First-principles data

[DFT-r2SCAN] bismuth copper manganese oxide (BiCu₃Mn₄O₁₂) in Im-3: Curie transition temperature = 297 K, T_MFA = 337 K, Weiss temperature = 337 K, energy width of the spin-wave spectrum = 84 meV, spin-wave stiffness = 341 meV Å², exchange stiffness constant Aex = 7.0 pJ/m
[DFT-r2SCAN] iridium zinc gallium boride (Ir₅Zn₂GaB₂) in P4/mbm: electric field gradient asymmetry η at the boron nucleus = 0.08
[DFT-r2SCAN] Ti2CuAu in P4mm: electron population outside the atomic regions per formula unit = 0.13
[DFT-r2SCAN] cerium magnesium palladium phosphide (CeMgPd₅P₂) in P4/mmm: electric field gradient Vzz at Mg = 0.10 ×10²¹ V/m², electric field gradient asymmetry η at the magnesium nucleus = 0.00, Mg quadrupolar coupling magnitude = 0.485 MHz, highest zero-field quadrupole resonance frequency of the Mg nuclei = 0.145 MHz, electric field gradient Vzz at P = 7.39 ×10²¹ V/m², electric field gradient asymmetry η at the phosphorus nucleus = 0.00
[DFT-r2SCAN] La-Au-Ga compound La₂Au₆Ga₃ in R-3c: electric field gradient Vzz at Au = 12.2 ×10²¹ V/m², electric field gradient asymmetry η at the gold nucleus = 0.88
[r2SCAN+U] chromium vanadium oxide (CrV₂O₆) in P-1: total magnetic moment per atom = 0.44 μB/atom
[DFT-r2SCAN] Cr-Al-Sn compound Cr₆AlSn in R-3 (remark: The state that began with all its spins parallel has lost its moments, and lies 284 meV per spin above this order in r2SCAN, which is far less than parallel spins do in the model. So its spins don't follow the model, and none of these values can be relied on): Néel temperature = 1390 K
[r2SCAN+rVV10 shifted to the HSE06 gap] cesium gold protactinium sulfide (CsAuPaS₃) in Cmcm: computed onset–gap separation (E_onset − E_gap) = 0.04 eV, threshold energy for direct absorption of 10 per micrometer = 4.30 eV, α at 589 nm (direct transitions only) = 0.00 per μm, photovoltaic efficiency limit of a 0.5 μm film from direct optical transitions = 12.0 %
[DFT-r2SCAN] lanthanum manganese nickel silicide (LaMnNiSi₂) in I-4m2: Curie transition temperature = 486 K, T_MFA = 588 K, Weiss temperature = 588 K, energy width of the spin-wave spectrum = 100 meV, spin-wave stiffness = 379 meV Å², exchange stiffness constant Aex = 7.0 pJ/m
[r2SCAN+rVV10] I41md NbP(001) on Fm-3m Cs2TeBr6(100) (remark: this method failed a lab check: work of separation): work of separation = 0.22 J m⁻²
[DFT-r2SCAN] Y2RuIrGa4 in Amm2: Ir quadrupolar coupling magnitude = 291 MHz, highest zero-field quadrupole resonance frequency of the Ir nuclei = 167 MHz
[DFT-r2SCAN] Sc6MnSb2 in P-62m: Curie transition temperature = 477 K, T_MFA = 654 K, Weiss temperature = 654 K, energy width of the spin-wave spectrum = 170 meV
[DFT-r2SCAN] manganese palladium titanium selenide (MnPdTiSe₄) in Cm: vibrational Helmholtz free energy at 200 K = -1 meV per atom
[r2SCAN+U] nickel gold aluminum oxide (NiAu₂AlO₆) in C2/c: Au quadrupolar coupling magnitude = 171 MHz, highest zero-field quadrupole resonance frequency of the Au nuclei = 92.2 MHz
[r2SCAN+U] strontium mercury nickel fluoride (SrHgNiF₆) in P-31c: Hg quadrupolar coupling magnitude = 115 MHz, highest zero-field quadrupole resonance frequency of the Hg nuclei = 57.5 MHz, electric field gradient Vzz at Ni = -0.019 ×10²¹ V/m², Ni quadrupolar coupling magnitude = 0.075 MHz, highest zero-field quadrupole resonance frequency of the Ni nuclei = 0.037 MHz
[DFT-HSE06] rhombohedral bismuth triselenide: formation energy = -0.39 eV/atom; vs measured: formation enthalpy -139.95 kJ/mol